First-principles data

| Crystal | Symmetry | Method | Result |
|---|---|---|---|
| Nb12Rh3Ir | Pmmm | r2SCAN | DOS at EF 0.55 per eV per atom |
| VTeS | C2/m | r²SCAN+rVV10 | worst-axis resistivity scaling figure of merit ρ0 × λ 212 ×10⁻¹⁶ Ω m² |